Nb$_6$NiS$_{14}$ [R3] by r2SCAN+rVV10 → density 4.38 g/cm³, energy above competing phases 69 meV/atom, cohesive energy 5.26 eV/atom
As$_2$LaSr$_3$Te [C2] by r2SCAN → formation energy -1.51 eV/atom
BOSc [P-3m1] by r2SCAN → density 3.22 g/cm³, cohesive energy 6.48 eV/atom, states at Fermi level 0.093 per eV per atom
HfO$_8$Ta$_2$Zn [P2] by HSE06, of the electrons alone, at long wavelengths → birefringence 0.099, refractive index 2.086